{"formula": "LaTaN2O", "sg": "P3221", "xc": "HLE17", "me* [m_0]": 0.88}
{"formula": "tetragonal KBiSe₂", "sg": "No. 127", "xc": "r2SCAN", "mass density [g/cc]": 5.635, "mean nearest-neighbour distance [angstrom]": 3.018, "unit-cell parameter a [angstrom]": 7.828, "lattice parameter c [angstrom]": 3.905, "average of the 4 shortest interatomic distances from the Bi site [angstrom]": 2.874}
{"formula": "trigonal Mg₂GeS₄", "sg": "No. 164", "xc": "MACE-MPA-0 (machine-learned potential)", "ΔHf [eV/atom]": -0.96}
{"formula": "hexagonal germanium carbide", "sg": "No. 194", "case": "[0001] axis strained by -3.6%, remaining dimensions unchanged", "xc": "vdW-DF2", "remark": "without LO-TO splitting", "highest-frequency Γ mode without LO–TO splitting [cm^-1]": 780}
{"formula": "tetragonal FeRu₆Sb", "sg": "No. 123", "xc": "r2SCAN", "density of states N(E) averaged over approximately EF ± 0.2 eV [states/eV per atom]": 1.035}
{"formula": "monoclinic lithium orthoantimonate", "sg": "No. 12", "xc": "RPA@r²SCAN", "remark": "doubtful: it includes the strain energy of another functional's geometry", "ΔHf [eV/atom]": -2.03}
{"formula": "orthorhombic ordered PbGe₀.₄Sn₀.₆", "sg": "No. 44", "xc": "PET-MAD-S 1.6 (machine-learned potential)", "V/N [Å³ per atom]": 35.8}
{"formula": "In5Ga3Bi8", "sg": "C2/m", "xc": "optPBE-vdW", "remark": "doubtful: it includes the strain energy of another functional's geometry", "ΔHf [eV/atom]": 0.10}